Ba3PdBi2 [Pnma, No. 62] by r2SCAN+rVV10 => formation energy from the elements -1.1 eV atom⁻¹
V16CSe15 [Fmm2, No. 42] by r²SCAN => formation energy from the elements -1.0 eV atom⁻¹
LiGe3SbTe5 [P1] by HSE => formation energy from the elements -0.2 eV atom⁻¹
HfZn [Pm-3m, No. 221] by r2SCAN+rVV10 => formation energy from the elements -0.2 eV atom⁻¹